{"formula": "TaNa3Se4", "sg": "P-421c", "xc": "r2SCAN+rVV10", "net spin moment [μ_B/atom]": 0.00}
{"formula": "Ti8Rb3Cs2O18", "sg": "Pm", "xc": "DFT-r2SCAN", "remark": "the magnetic order is undecided", "net spin moment [μ_B/atom]": 0.03}
{"formula": "CuNa2SbSe4", "sg": "I-4", "xc": "DFT-HSE06", "net spin moment [μ_B/atom]": 0.00}
{"formula": "dicalcium stannide", "sg": "P4/n", "xc": "r2SCAN+rVV10", "net spin moment [μ_B/atom]": 0.00}
{"formula": "Sn4Ga5Ti15", "sg": "I4/mcm", "xc": "DFT-r2SCAN", "net spin moment [μ_B/atom]": 0.00}
{"formula": "KBa4O4", "sg": "I4/m", "xc": "DFT-r2SCAN", "remark": "the magnetic order is undecided", "net spin moment [μ_B/atom]": 0.11}
{"formula": "Ti5Sn17Sb2O48", "sg": "C2", "xc": "r2SCANh", "net spin moment [μ_B/atom]": 0.03}
{"formula": "VFeLiO4", "sg": "P4322", "xc": "r2SCAN+U", "net spin moment [μ_B/atom]": 0.57}
{"formula": "Hf2CsAs3", "sg": "P-3m1", "xc": "r2SCAN+rVV10", "net spin moment [μ_B/atom]": 0.00}
{"formula": "Pd3AsP3Se2", "sg": "Pbcn", "xc": "DFT-r2SCAN", "net spin moment [μ_B/atom]": 0.00}
{"formula": "ordered Hg0.25Cd0.5Zn0.25O", "sg": "P1", "xc": "DFT-r2SCAN", "net spin moment [μ_B/atom]": 0.00}
{"formula": "PbCa3S4", "sg": "I4132", "xc": "r2SCAN+rVV10", "net spin moment [μ_B/atom]": 0.00}
{"formula": "Ta4Cu2NaO12", "sg": "Pmmn", "xc": "DFT-r2SCAN", "net spin moment [μ_B/atom]": 0.05}
{"formula": "HfNa2Cs2O4", "sg": "Ibam", "xc": "r2SCAN+rVV10", "net spin moment [μ_B/atom]": 0.00}
{"formula": "MnFe4Co2Al", "sg": "Pmma", "xc": "DFT-r2SCAN", "net spin moment [μ_B/atom]": 0.00}
{"formula": "K6Si2H5S4F", "sg": "P21", "xc": "HSEsol", "net spin moment [μ_B/atom]": 0.00}
{"formula": "CrVO4-type indium vanadate", "xc": "DFT-r2SCAN", "net spin moment [μ_B/atom]": 0.00}
{"formula": "CsPt4Ge3", "sg": "P4/mmm", "xc": "r2SCAN+rVV10", "net spin moment [μ_B/atom]": 0.00}
{"formula": "ReMoC", "sg": "P63mc", "xc": "DFT-r2SCAN", "net spin moment [μ_B/atom]": 0.00}
{"formula": "MoFe3B4", "sg": "Pm", "xc": "DFT-r2SCAN", "net spin moment [μ_B/atom]": 0.88}
{"formula": "Zn14CuTlS16", "sg": "P3m1", "xc": "r2SCANh", "net spin moment [μ_B/atom]": 0.00}
{"formula": "CsThPa2O3N3", "sg": "C2/m", "xc": "r2SCAN+rVV10", "net spin moment [μ_B/atom]": 0.00}
{"formula": "Al2Ga3La2Ba", "sg": "R-3m", "xc": "r2SCAN+rVV10", "net spin moment [μ_B/atom]": 0.00}
{"formula": "Al3IrTa2", "sg": "Cmcm", "xc": "DFT-r2SCAN", "net spin moment [μ_B/atom]": 0.00}
{"formula": "Zr2KCO2", "sg": "P-3m1", "xc": "DFT-r2SCAN", "net spin moment [μ_B/atom]": 0.00}
{"formula": "ZnPdBa", "sg": "P4/nmm", "xc": "DFT-PBEsol", "net spin moment [μ_B/atom]": 0.00}
{"formula": "Zn16PdY2", "sg": "R3m", "xc": "DFT-r2SCAN", "net spin moment [μ_B/atom]": 0.00}
{"formula": "Al2MgSiN4", "sg": "Pc", "xc": "DFT-r2SCAN", "net spin moment [μ_B/atom]": 0.00}
{"formula": "AlS", "sg": "P63/mmc", "xc": "r2SCAN+D4", "net spin moment [μ_B/atom]": 0.00}
{"formula": "Al2Zn3P4", "sg": "P-42c", "xc": "DFT-r2SCAN", "net spin moment [μ_B/atom]": 0.00}
{"formula": "SnNiLi", "sg": "Pnma", "xc": "DFT-r2SCAN", "net spin moment [μ_B/atom]": 0.00}
{"formula": "calcium selenogallate", "sg": "C2/m", "xc": "r2SCAN+rVV10", "net spin moment [μ_B/atom]": 0.00}